First-principles data

r2SCAN on HSE06 geometries predicts that Mo on Ge's site in rutile GeO2 (P42/mnm) (charge 0, spin 1, about D2h symmetry, nucleus: Ge with 6 O at 1.86 to 1.92 Å, 2.92 Å from the atom with the most spin, mean of 2 alike) has a quadrupole coupling eQVzz/h of ⁷³Ge of -20.7 MHz and a net spin on the atom (in its Voronoi cell) of 0.015 electrons.

PBEsol on HSE06 geometries predicts that the (Hf_Si–Ge_Si) defect complex in beta-silicon nitride (P63/m, No. 176) (charge -1, spin 1/2, about C1 symmetry, nucleus: Ge with 4 N at 1.79 to 1.83 Å, part of the defect, 3.33 Å from the atom with the most spin) (remark: this charge is never the stable one) has a quadrupole coupling eQVzz/h of ⁷³Ge of 18.6 MHz and a net spin on the atom (in its Voronoi cell) of 0.003 electrons.